{"formula": "KAg₃Cd(CN)₆", "sg": "P312, #149", "xc": "DFT (r2SCAN)", "crystallographic density D_x [g/cm3]": 3.10, "energy relative to competing phases [meV per atom]": 310, "atomization energy per atom [eV atom⁻¹]": 4.79}
{"formula": "potassium hexaiodotellurate (K₂TeI₆)", "sg": "Fm-3m, #225", "xc": "r²SCAN+rVV10", "crystallographic density D_x [g/cm3]": 4.18, "energy relative to competing phases [meV per atom]": 41, "atomization energy per atom [eV atom⁻¹]": 2.25}
{"formula": "zincblende manganese selenide", "lab value": "MnSe (Fm-3m): density = 5.55 g/cm³ (288 K), cohesive energy = 680 kJ/mol (heats of formation)", "xc": "DFT (r2SCAN)", "crystallographic density D_x [g/cm3]": 4.46, "atomization energy per atom [eV atom⁻¹]": 3.82}
{"formula": "calcium chloride (CaCl₂)", "sg": "Fm-3m, #225", "lab value": "CaCl2 (Pnnm): cohesive energy = 290.8 kcal/mol, or 4.203 eV per atom (standard atomization enthalpy); CaCl2 (hydrophilite, Pnnm): density = 2.15 g/cm³", "xc": "r²SCAN+rVV10", "crystallographic density D_x [g/cm3]": 2.49, "atomization energy per atom [eV atom⁻¹]": 4.38}
{"formula": "SrRe2N4", "sg": "Cmm2", "xc": "DFT (r2SCAN)", "crystallographic density D_x [g/cm3]": 9.63, "energy relative to competing phases [meV per atom]": -160, "atomization energy per atom [eV atom⁻¹]": 5.82}
{"formula": "Li2ZnSi", "sg": "F-43m", "xc": "DFT-PBE", "crystallographic density D_x [g/cm3]": 3.23, "energy relative to competing phases [meV per atom]": 23, "atomization energy per atom [eV atom⁻¹]": 2.49}
{"formula": "BaPbTi₂O₆", "sg": "I4mm, #107", "xc": "DFT (r2SCAN)", "crystallographic density D_x [g/cm3]": 6.83, "energy relative to competing phases [meV per atom]": 5}
{"formula": "Ni₃Cu", "sg": "R-3m, #166", "xc": "DFT (r2SCAN)", "crystallographic density D_x [g/cm3]": 9.27, "atomization energy per atom [eV atom⁻¹]": 4.40, "Fermi-level density of states [per eV per atom]": 0.855}
{"formula": "Li₄Ni₃O₆", "sg": "C2/m, #12", "xc": "DFT (r2SCAN)", "crystallographic density D_x [g/cm3]": 4.38, "atomization energy per atom [eV atom⁻¹]": 4.39}
{"formula": "U3Rh2CuZn3H2", "sg": "P-62m", "xc": "DFT (r2SCAN)", "crystallographic density D_x [g/cm3]": 10.93, "atomization energy per atom [eV atom⁻¹]": 3.94, "Fermi-level density of states [per eV per atom]": 0.727}
{"formula": "lithium hydrosulfide (LiHS)", "sg": "C2, #5", "lab value": "LiHS (P42/mmc): density = 1.38 g/cm³", "xc": "DFT (r2SCAN)", "crystallographic density D_x [g/cm3]": 1.39, "energy relative to competing phases [meV per atom]": 19, "atomization energy per atom [eV atom⁻¹]": 3.14}
{"formula": "CuMnSe₂", "sg": "I-42d, #122", "xc": "r²SCAN+rVV10", "crystallographic density D_x [g/cm3]": 5.25, "energy relative to competing phases [meV per atom]": 49, "atomization energy per atom [eV atom⁻¹]": 3.78, "Fermi-level density of states [per eV per atom]": 0.43}
{"formula": "RhTeCl", "sg": "P-3m1, #164", "xc": "r²SCAN+rVV10", "crystallographic density D_x [g/cm3]": 6.32, "energy relative to competing phases [meV per atom]": 17, "atomization energy per atom [eV atom⁻¹]": 3.90}
{"formula": "Y₂V₂O₇", "sg": "Fd-3m, #227", "xc": "DFT (r2SCAN)", "crystallographic density D_x [g/cm3]": 5.21, "atomization energy per atom [eV atom⁻¹]": 6.65}
{"formula": "NaAgF2", "sg": "P63/mmc", "xc": "r²SCAN+U", "crystallographic density D_x [g/cm3]": 4.69}
{"formula": "CdVI₄", "sg": "Cm, #8", "xc": "r²SCAN+rVV10", "crystallographic density D_x [g/cm3]": 4.54, "energy relative to competing phases [meV per atom]": 58, "atomization energy per atom [eV atom⁻¹]": 2.74}